Compound & Case & Method & Remark & Core-level S 2p3/2 binding energy (from the vacuum level of the adsorbate-free surface, calibrated to one measured line) [eV] \\
\hline
amorphous Ta2O5 surface with OH at an areal density of 4.7 nm⁻² & S atom (bonded to H and C, and to Ta of the surface) of intact adsorbed EtSH, surface coverage 0.79 nm⁻² & r²SCAN ΔSCF on r²SCAN+rVV10 geometries & its lab check passed, but had no case like this; one small patch, and a learned potential made the glass; the surface is metastable, as it has a lower form & 168.51 \\